Simulation summary

rubidium hexafluorosilicate [Fm-3m] by r2SCAN+U ΔSCF, scaled to measurement -> est. lowest Eu(II) 4f-to-5d transition energy in absorption 3.89 eV
Sr5Br8Cl2 [P4/n] by r2SCAN+U ΔSCF, scaled to measurement -> est. lowest Eu(II) 4f-to-5d transition energy in absorption 3.05 eV
inverse perovskite LiSrF3 by r2SCAN+U ΔSCF, scaled to measurement -> est. lowest Eu(II) 4f-to-5d transition energy in absorption 3.59 eV
Ba3(BO3)P [P63/mmc] by r2SCAN+U ΔSCF, scaled to measurement -> est. lowest Eu(II) 4f-to-5d transition energy in absorption 2.31 eV
BaCaSiO4 [Pnma] by r2SCAN+U ΔSCF, scaled to measurement -> est. lowest Eu(II) 4f-to-5d transition energy in absorption 3.24 eV
KNaS [Pnma] by r2SCAN+U ΔSCF, scaled to measurement -> est. lowest Eu(II) 4f-to-5d transition energy in absorption 2.64 eV
RbKSiF6 [F-43m], site: Rb by r2SCAN+U ΔSCF estimate, scaled to measurement -> est. lowest Eu(II) 4f-to-5d transition energy in absorption 3.90 eV
KCa(N3)3 [R-3m] by r2SCAN+U ΔSCF, scaled to measurement -> est. lowest Eu(II) 4f-to-5d transition energy in absorption 2.54 eV
SrAlH4Cl [P3m1] by r2SCAN+U ΔSCF, scaled to measurement -> est. lowest Eu(II) 4f-to-5d transition energy in absorption 3.29 eV
SrBrCl [Pnma] by r2SCAN+U ΔSCF, scaled to measurement -> est. lowest Eu(II) 4f-to-5d transition energy in absorption 3.44 eV